Computed values

Calculations on a pair made of a Ga antisite on the As site and a Ga antisite on the As site (Ga$_\text{As}$–Ga$_\text{As}$) in zinc-blende gallium arsenide (charge +1, spin 1/2, about Cs symmetry) with DD-PBE0 on HSE06 geometries (remark: the ground state is unsure) yield a N↑ − N↓ summed over all As atoms of 0.43 electrons and a N↑ − N↓ summed over all Ga atoms of 0.57 electrons.